Computed values

rhombohedral germanium phosphide [R3m], 2D sheet, 1-layer; PBEsol+D3; CBM depth below vacuum: 4.40 eV
orthorhombic Cd5S3Te2 (100) [Imm2], 6.5 Å thick layer; r²SCAN; CBM depth below vacuum: 3.81 eV
GaF3 [R-3c], (10-10) surface, 5.8 Å film; HISS; CBM depth below vacuum: 4.65 eV
trigonal MgPbSnS3 (11-20) [P3m1], 5.9 Å thick layer; HISS; CBM depth below vacuum: 3.86 eV